formula, case, method, remark, result
"hydroxylated monoclinic HfO2(-111), with 2.3 terminal OH and 2.3 bridging OH per nm²", "band of the skeletal bend at Si bonded to C, two Cl and two O (one mode per cell) at the reacting site after the step O-H* + Si(nPr)Cl3 → O-Si(nPr)Cl2* + HCl, 1.3 nm² cell", PBEsol, such values missed their lab check in r2SCAN+rVV10; the product may have lower forms, harm. freq. 401 1/cm
single palladium atom adsorbed on a suspended GaS monolayer, -, HSE06, "such sites, shapes and spins missed their lab check", "net magnetic moment from spin at q = +1 1 μ_B; nearest-neighbor Pd–S distance in charge state +1 2.41 Å; Pd height above the top atomic layer in charge state +1 1.65 Å; Bader (QTAIM) charge of the Pd atom, q = +1 0.45 e; net magnetic moment from spin at q = 0 0.0 μ_B; nearest-neighbor Pd–S distance in charge state 0 2.34 Å"
"Ir(111), with a quarter layer of O in fcc hollows (2×2)", "C atom (in CO; bonded to O, and to O and Ir of the surface) of reacted dicobalt hexacarbonyl tert-butylacetylene (split into C10H10Co2O4 (on Ir), CO (on Ir and O) and CO2 (with O from the slab, with no bond to the surface)), coverage 0.98 per nm²", r²SCAN ΔSCF on r²SCAN+rVV10 geometries, not checked against measurements; other products may be lower, "core-level C 1s binding-energy shift (relative to C bonded to O and Co in gaseous CCTBA, a mean over 6 such atoms, after adding the adsorbate-free surface's work function) -1.32 eV; initial-state part of the C 1s shift (relative to C bonded to O and Co in gaseous CCTBA, a mean over 6 such atoms, after adding the adsorbate-free surface's work function) 0.99 eV; final-state (screening) part of the C 1s shift (relative to C bonded to O and Co in gaseous CCTBA, a mean over 6 such atoms, after adding the adsorbate-free surface's work function) -2.31 eV"
a-InGaZnO (In:Ga:Zn = 5:1:3), "O atom (bonded to 3 In and 1 Zn; 3.84 Å from the defect) at interstitial H (charge +1; as a hydroxyl; nearest metals Zn at 2.4 Å, Zn at 2.5 Å, Zn at 2.5 Å, In at 2.6 Å and In at 2.7 Å)", r2SCAN, such values missed their lab check; a learned potential made the glass; the structure isn't a minimum in HSE06; includes a lasting rearrangement of the glass, nuclear quadrupole coupling constant C_Q of ¹⁷O -2.69 MHz; quadrupolar asymmetry 0.67
monoclinic Ga2O3, "fluorine–tin defect pair (F_{O}–Sn_{Ga}), charge 0, on the O site with 3 Ga at 1.84 to 1.94 Å and the Ga site with 6 O at 1.94 to 2.07 Å, atom: O with 2 Ga at 1.82 to 1.83 Å and 1 Sn at 2.13 Å, 2.1 Å from the defect", PBEsol ΔSCF on r²SCAN geometries, such values missed their lab check, oxygen 1s core-electron binding energy minus its value at the same site in the defect-free lattice -0.39 eV; O 1s BE shift referenced to the mean over O sites in the pristine host -0.28 eV
"elementary step SiH3CH3* → SiH2CH3* + H* on the F-precovered (5.1 per nm²) Si-terminated IrSi(011) surface, axes b < a < c", surface cell area 1.57 nm², rev-vdW-DF2, this method missed its lab check on clean surfaces' barriers; any barrier to entering the layer is left out, transition-state energy referenced to the vapour-phase reactant -0.65 eV
Si–Ge bond cleavage in SiF3-Ge(GeH3)3 (a cluster model of SiGe) by HF in aqueous solution, "3 additional explicit water molecules, 1 M etchant, associative mechanism", r²SCAN-D4/SMD//B3LYP-D4, this method missed its lab check, "ΔG(separated reactants → reactant complex) at 25 °C 31.5 kJ mol⁻¹; free-energy difference at 25 °C (first intermediate, an adduct, minus separated reactants) 5.9 kJ mol⁻¹; ΔG‡(TS2) with respect to the separated reactants for Si–Ge bond scission at 25 °C 63.8 kJ mol⁻¹; G(INT2) − G(separated reactants) at 25 °C (bond broken, new group on the center) 55.0 kJ mol⁻¹; relative Gibbs energy of TS3 at 25 °C (Si-O bond formation and H transfer, separated reactants = 0) 52.1 kJ mol⁻¹; Gibbs free energy of the product complex relative to the separated reactants at 25 °C -71.0 kJ mol⁻¹"
near-interface Si dangling bond with three Si back-bonds at HfO2/Si(001), "0.7 Å into the Si from interface 2, the lower (001) face of Si against HfO2, total charge 0, reaction: Si• + H2O → Si-OH + H", LC-ωPBE + transition-state theory with a kT/h prefactor, "one path at one site in one model; the bonds that change differ from those named; the released atom ends up bonded, not free; only one step of a longer route, starting from an intermediate; not checked against measurements", decadic logarithm of the ZPVE-corrected rate constant of the reverse reaction in s⁻¹ at 125 °C -9.0; decadic logarithm of the ZPVE-corrected rate constant of the reverse reaction in s⁻¹ at 400 °C 0.2
Si/Sn co-doped orthorhombic Pbcn HfO2 with 3.12% Si and 3.12% Sn on the cation sites, "fully relaxed, single Hf30SiSnO64 SQS", PBEsol, not checked against measurements, shortest edge length of the pseudo-cubic unit cell 4.886 Å; b_pc (a_pc ≤ b_pc ≤ c_pc) 5.171 Å; largest of the three pseudocubic cell lengths 5.681 Å
an antiparallel bilayer of GaSe-type AlSe in AbbA CbbC stacking, "sites lettered from the bottom, anions in capitals", LDA, not checked against measurements, VBM relative to the vacuum level above -5.755 eV; vacuum-aligned CBM (top-side vacuum reference) -4.170 eV
tetragonal TiSrO3, "substitutional silver on the titanium site, charge -2, spin 1/2, about Ci symmetry, nucleus: O with 1 Ti at 1.76 Å, 1 Ag at 2.24 Å and 3 Sr at 2.50 to 3.01 Å, 2.24 Å from the atom with the most spin, mean of 2 alike", r²SCAN on HSE06 geometries, some of the distortion may be the host's own; in a test radical the isotropic part was over 25% off the all-electron value, "isotropic hyperfine parameter a for ¹⁷O -4.24 MHz; axial component of the ¹⁷O hyperfine tensor, (A∥ − A_iso)/2 -2.71 MHz"
reaction Rh(MeCp)(chd)* → Rh(MeCp)* + chd* on Rh(211) precovered with 7.9 NH per nm², "1.78 nm² cell, chd: 1,3-cyclohexadiene", harmonic transition-state theory on rev-vdW-DF2, "this method missed its lab check on clean surfaces' barriers; DFT didn't follow the whole path; may be too fast, as any rise to the separated fragments isn't counted", "log10 k_fwd (s⁻¹) at 200 °C -4.7; log10 k_fwd (s⁻¹) at 300 °C -1.5; log10 k_fwd (s⁻¹) at 400 °C 0.7; base-10 logarithm of the reaction probability per incident gas molecule at 300 °C, if not blocked by the layer -10.8"
N on C's site near the interface of nitrided SiO2 on the polar faces of 4H-SiC, "3.8 Å into 4H-SiC from interface 1, Si face (0001) of 4H-SiC against nitrided SiO2", HISS, one site in one model; shallow levels aren't counted, stable charge state q at E_F = E_V (4H-SiC) 1 e; q at E_F = E_CBM (4H-SiC) -1 e
the reaction CH3C(CH2)C(CH3)CH3* → dmbd* + H* on Al/Ru-terminated RuAl(110), "dmbd: 2,3-dimethylbutadiene", rev-vdW-DF2, not checked against measurements, reaction energy with each species adsorbed separately -0.49 eV
the transition state of the gas-phase protolysis ReCl5 + CH3CH(CH3)OH → Re(CH3CH(CH3)O)Cl4 + HCl, triplet path, ωB97X-D3(BJ), -, absolute frequency of the imaginary mode 852 1/cm; net charge of the first reactant fragment from Hirshfeld population analysis -0.13 e; net spin population on the first reactant fragment 1.97
elementary step HfF4* → HfF3* + F* at the Hf/N-terminated (100) surface of HfN, -, optB88-vdW//rev-vdW-DF2, this method puts whole depositions too far uphill, reaction energy with each species adsorbed separately 0.33 eV